Simulation summary

formula; system; theory; remark; calculated mean energy of the third-lowest minority-spin impurity band in the gap (above the valence band edge) [eV]; calculated bottom of the third-lowest minority-spin impurity band in the gap (above the valence band edge) [eV]; calculated top of the third-lowest minority-spin impurity band in the gap (above the valence band edge) [eV]; filling of the third-lowest minority-spin impurity band in the gap [%]; share on Al of the third-lowest minority-spin impurity band in the gap [%]; share on Al's neighbors of the third-lowest minority-spin impurity band in the gap [%]
heavily Al-doped 4H-SiC (P6_3mc) with 2.78% substitution on the C sublattice (1.3×10²¹ cm⁻³); periodically repeated neutral dopants, k site coordinated by 4 Si, r2SCAN lattice constants of the pristine host, site symmetry 3m, no SOC; HSE06 on r2SCAN geometries; "not checked against measurements; another form is close in energy, and other methods may prefer it"; 2.17; 2.10; 2.35; 25; 20; 32